{"formula": "RuRh₂Co₂Al₅", "sg": "Cm", "case": "Cd incorporated on the Al sublattice (next to 6 Al, 3 Co, 4 Rh and 1 Ru), on 1 of 15 sublattice sites", "xc": "GGA-PBEsol", "remark": "doubtful: it relaxed to a cell whose proportions differ from the given one's by over 8%", "substitution energy [eV]": 2.51}
{"formula": "UFe₅Si₃", "sg": "P4/mmm", "case": "Ge incorporated on the Si sublattice (8-fold site), on 1 of 12 sublattice sites", "xc": "GGA-PBEsol", "remark": "doubtful", "substitution energy [eV]": 0.89}